Computed values

When Zr₄Al₃ with an amorphous structure (melt-quench model) is calculated with DFT (PBEsol) (remark: a learned potential made the glass), the gravimetric density is 5.32 g cm⁻³ and the volume change from the P6/mmm crystal with as many atoms (uncertain by 0.5 points or more) is 3.3 %. When wurtzite AlN with Li on 8.33% of the cation sites and Ti on 16.7% of the cation sites (stress-free, one quasi-random Al36Ti8Li4N48 cell) is calculated with r2SCAN+rVV10, the mass per unit volume is 3.320 g cm⁻³, the effective IR-active phonon frequency for E ⊥ c is 631 cm⁻¹ and the effective polar phonon frequency parallel to c is 561 cm⁻¹. When solid Co(tBu-amd)2 (molecular crystal, space group Aea2, 2 formula units per primitive cell) is calculated with rev-vdW-DF2, the volumetric mass density is 1.166 g cm⁻³, the length of the shortest crystallographic axis is 11.380 Å, the second-shortest cell length is 13.498 Å, the lattice constant along the longest cell axis is 14.742 Å and the lowest Γ-point optical phonon wavenumber is 36 cm⁻¹. When t-ZrO₂:Sr (P42/nmc) with 3.12% Sr on the cation sublattice and 1.56% charge-compensating V_O on the O sublattice (in-plane lattice fixed to the polar phase's (111) plane at -1% biaxial strain, most stable orientation of this phase, one Zr₃₁SrO₆₃ special quasirandom structure) is calculated with r2SCAN+rVV10, the mass per unit volume is 6.040 g cm⁻³ and the effective IR-active phonon frequency is 177 cm⁻¹. When the tetragonal polymorph of Hf₀.₅Zr₀.₅O₂ (P42/nmc) with titanium replacing 12.5% of the host cations (in-plane lattice fixed to the polar phase's (001) plane at 0% biaxial strain, most stable orientation of this phase, one Hf₁₄Zr₁₄Ti₄O₆₄ special quasirandom structure) is calculated with r2SCAN+rVV10 (remark: the tetragonal cell is distorted, and is tetragonal only on average), the mass per unit volume is 7.830 g cm⁻³ and the effective IR-active phonon frequency is 231 cm⁻¹. When antisite disorder in IrSi (Pnma) (long-range order parameter 0.90, where 1 is ordered and 0 random) is calculated with DFT (PBEsol) (remark: a cell changed shape, which a film might not allow), the mass per unit volume is 12.8 g cm⁻³ and the volumetric strain with respect to the ideal crystal with an equal number of sites (error bar of at least 0.5 percentage points) is 1.6 %. We ran r2SCAN+rVV10 on polar orthorhombic Hf₀.₅Zr₀.₅O₂ (space group 29) with a cation-site Si fraction of 6.25% (relaxed lattice parameters and positions (zero stress), one Hf₁₅Zr₁₅Si₂O₆₄ SQS, no configurational averaging) and found that its mass per unit volume is 7.935 g cm⁻³ and its effective IR-active phonon frequency is 292 cm⁻¹. When randomly placed Si vacancies in Hf2Si (I4/mcm) (6.2 per 100 lattice sites, or 19% of the Si sites) is calculated with DFT (PBEsol), the mass per unit volume is 11.8 g cm⁻³ and the volumetric strain with respect to the ideal crystal with an equal number of sites (error bar of at least 0.5 percentage points) is -1.6 %. We ran r2SCAN+rVV10 on the tetragonal polymorph of Hf₀.₅Zr₀.₅O₂ (P42/nmc) with cerium replacing 6.25% of the host cations (in-plane lattice fixed to the polar phase's (001) plane at -2% biaxial strain, most stable orientation of this phase, one Hf₁₅Zr₁₅Ce₂O₆₄ special quasirandom structure) and found that its mass per unit volume is 8.439 g cm⁻³ and its effective IR-active phonon frequency is 224 cm⁻¹. When solid Sn(Me)Cl3 (molecular crystal, space group Pna21) is calculated with rev-vdW-DF2, the volumetric mass density is 2.590 g cm⁻³, the length of the shortest crystallographic axis is 6.345 Å, the second-shortest cell length is 9.260 Å, the lattice constant along the longest cell axis is 10.480 Å and the lowest Γ-point optical phonon wavenumber is 29 cm⁻¹. We ran r2SCAN+rVV10 on vacancy-compensated Lu-doped ZrO₂ (monoclinic, P21/c) with 6.25% Lu on cation sites and 1.56% vacancies on O sites (in-plane lattice fixed to the polar phase's (111) plane at +2% biaxial strain, most stable orientation of this phase, one Zr₃₀Lu₂O₆₃ special quasirandom structure) and found that its mass per unit volume is 6.219 g cm⁻³ and its effective IR-active phonon frequency is 337 cm⁻¹. We ran DFT (PBEsol) on randomly placed Ca vacancies in calcium disilicide (CaSi₂) (No. 166) (concentration 18% on the calcium sublattice, 6.1 per 100 sites overall) and found that its mass per unit volume is 2.32 g cm⁻³ and its volumetric strain with respect to the ideal crystal with an equal number of sites (error bar of at least 0.5 percentage points) is -0.6 %.